DFT results

Calculations on the point defect v_Sb^0 in BaCaSb (P4/nmm) (24-atom cell, from the pure elements) with r2SCAN yield a defect formation energy of 3.90 eV.
Calculations on the point defect W_Nb^0 in TaNb2WS8 (Imm2) (24-atom cell, from the pure elements) with optB88-vdW (remark: doubtful: it includes the strain energy of another functional's geometry) yield a defect formation energy of 0.59 eV.
Calculations on the point defect v_Se^0 (site 5 of 7) in ordered ZnS0.125Se0.875 (P3m1) (48-atom cell, from the pure elements) with PET-OMat-S (machine-learned potential) yield a defect formation energy of 3.56 eV.
With rVV10, we obtain for the point defect v_S^0 (site 5 of 8) in ordered Hf0.5Zr0.25Ti0.25S2 (P3m1) (36-atom cell, from the pure elements) a defect formation energy of 4.01 eV.
Calculations on the point defect B_i^0 in Ni (27-atom cell, from the pure elements) with MACE-MPA-0 (machine-learned potential) yield a defect formation energy of 0.19 eV.
Calculations on a neutral Rh-on-Zn antisite in Sc2Rh5ZnB2 (P4/mbm) (40-atom cell, from the pure elements) with BEEF-vdW (remark: doubtful: it includes the strain energy of another functional's geometry) yield a defect formation energy of 1.95 eV.
Calculations on the point defect Si_Sb^0 in Zr6SiSb2 (P31m) (27-atom cell, from the pure elements) with r2SCAN-L (remark: doubtful: it includes the strain energy of another functional's geometry) yield a defect formation energy of 0.12 eV.
With r2SCAN, we obtain for a neutral Bi interstitial in PdSn6Bi2 (P31m) (27-atom cell, from the pure elements) (remark: doubtful: a label or description may not fit the structure that was computed) a defect formation energy of 0.55 eV.
Calculations on the point defect Mn_Fe^0 in MnFeB2 (Amm2) (24-atom cell, from the pure elements) with HSE06 (remark: doubtful: it includes the strain energy of another functional's geometry) yield a defect formation energy of 0.30 eV.
Calculations on a neutral H interstitial in Na2TlAs (P21/m) (32-atom cell, from the pure elements) with MS0 (remark: doubtful: it includes the strain energy of another functional's geometry) yield a defect formation energy of 0.49 eV.
Calculations on the point defect F_i^0 in CsHPtF6 (C2) (36-atom cell, from the pure elements) with r2SCAN yield a defect formation energy of -0.93 eV.
Calculations on a neutral S vacancy (site 6 of 8) in Cd3Hg2Zn3S8 (P3m1) (48-atom cell, from the pure elements) with HSE06 (remark: doubtful: it includes the strain energy of another functional's geometry) yield a defect formation energy of 3.76 eV.